Simulation summary

Mg2Ni7 in C2/m, (021) surface
functional: PBEsol
WF: 4.5 eV

orthorhombic Sr3Al2N4 in Pnna, orthorhombic
functional: r2SCAN
G: 49 GPa
modulus of elasticity in tension: 126 GPa

hexagonal Ni2SbTe in P-6m2, hexagonal
functional: PBEsol
bulk modulus B: 124 GPa

tetragonal YMn4Al8 in I4/mmm, tetragonal, (111) surface plane
functional: r2SCAN
surface formation energy: 1.6 J m-2